According to DFT (r2SCAN), Sc$_{4}$AuCBi [Cmcm] has an electronic DOS at the Fermi energy of 0.49 per eV per atom.
According to DFT (r2SCAN), YRhCu4 [Cmmm] has an electronic DOS at the Fermi energy of 0.32 per eV per atom.
At the DFT (r2SCAN) level, MnNiSi [P-62m] shows an electronic DOS at the Fermi energy of 0.24 per eV per atom.
According to DFT (r2SCAN), LaY$_{2}$AlN [P4/mmm] has an electronic DOS at the Fermi energy of 0.41 per eV per atom.
At the DFT (r2SCAN) level, Ba$_{6}$Rh$_{2}$PdAg [R3] shows an electronic DOS at the Fermi energy of 0.68 per eV per atom.
According to DFT (r2SCAN), La$_{3}$Au$_{4}$Al$_{7}$ [C2/m] has an electronic DOS at the Fermi energy of 0.38 per eV per atom.
According to DFT (r2SCAN), CaGaIrO$_{6}$ [P-31c] has an electronic DOS at the Fermi energy of 0.38 per eV per atom.
At the DFT (r2SCAN) level, NiRuRhIr [R3m] shows an electronic DOS at the Fermi energy of 1.20 per eV per atom.
At the DFT (r2SCAN) level, Ta$_{3}$Ni$_{2}$Si [Fd-3m] shows an electronic DOS at the Fermi energy of 0.66 per eV per atom.
At the DFT (r2SCAN) level, Zr$_{3}$Cu$_{8}$ [Pnma] shows an electronic DOS at the Fermi energy of 0.59 per eV per atom.
According to DFT (r2SCAN), Nb6NiAl2 [P-62m] has an electronic DOS at the Fermi energy of 0.70 per eV per atom.
At the DFT (r2SCAN) level, TiVTc$_{2}$ [Fm-3m] shows an electronic DOS at the Fermi energy of 0.71 per eV per atom.
At the DFT (r2SCAN) level, Hf$_{6}$PtAu [Pm-3] shows an electronic DOS at the Fermi energy of 0.94 per eV per atom.
According to DFT (r2SCAN), YPd$_{3}$Au$_{4}$ [I4/mmm] has an electronic DOS at the Fermi energy of 0.50 per eV per atom.
At the DFT (r2SCAN) level, Ca$_{2}$Sc$_{2}$Sn$_{2}$O [I4/mmm] shows an electronic DOS at the Fermi energy of 0.10 per eV per atom.
At the DFT (r2SCAN) level, Fe$_{2}$CoAl$_{8}$ [C2/m] shows an electronic DOS at the Fermi energy of 0.33 per eV per atom.
According to DFT (r2SCAN), La$_{3}$Rh$_{8}$Pd [R-3m] has an electronic DOS at the Fermi energy of 0.86 per eV per atom.
At the DFT (r2SCAN) level, EuAu$_{5}$ [P6/mmm] shows an electronic DOS at the Fermi energy of 0.41 per eV per atom.
According to DFT (r2SCAN), Zr3Ni2Si4 [C2/m] has an electronic DOS at the Fermi energy of 0.36 per eV per atom.
At the DFT (r2SCAN) level, Fe2Si [P4/mmm] shows an electronic DOS at the Fermi energy of 0.50 per eV per atom.
According to r2SCAN+U, Fe$_{2}$In$_{2}$O$_{7}$ [Fd-3m] has an electronic DOS at the Fermi energy of 0.15 per eV per atom.
According to DFT (r2SCAN), Sr$_{2}$Mn$_{3}$Sb$_{2}$O$_{2}$ [I4/mmm] has an electronic DOS at the Fermi energy of 0.23 per eV per atom.
At the DFT (r2SCAN) level, Sr$_{2}$Pd$_{2}$Cu [C2/c] shows an electronic DOS at the Fermi energy of 0.31 per eV per atom.
At the DFT (r2SCAN) level, Ta2Nb5 [R-3m] shows an electronic DOS at the Fermi energy of 1.35 per eV per atom.
At the DFT (r2SCAN) level, Hf$_{4}$Rh$_{7}$Sn$_{6}$ [Im-3m] shows an electronic DOS at the Fermi energy of 0.41 per eV per atom.
According to DFT (r2SCAN), AlCeCu4 [Cmmm] has an electronic DOS at the Fermi energy of 0.67 per eV per atom.
According to DFT (r2SCAN), Y$_{4}$W$_{2}$Al$_{3}$C$_{3}$ [C2/c] has an electronic DOS at the Fermi energy of 0.45 per eV per atom.
According to DFT (r2SCAN), AuInSn [P-1] has an electronic DOS at the Fermi energy of 0.29 per eV per atom.
At the DFT (r2SCAN) level, Fe3Sn7 [Im-3m] shows an electronic DOS at the Fermi energy of 0.62 per eV per atom.
According to DFT (r2SCAN), Zr$_{5}$Au$_{3}$B [P6$_{3}$/mcm] has an electronic DOS at the Fermi energy of 0.81 per eV per atom.
According to DFT (r2SCAN), Ti2Ir2In [P4/mbm] has an electronic DOS at the Fermi energy of 0.68 per eV per atom.
At the DFT (r2SCAN) level, La$_{2}$Pd$_{3}$PtGa$_{4}$ [P-4m2] shows an electronic DOS at the Fermi energy of 0.65 per eV per atom.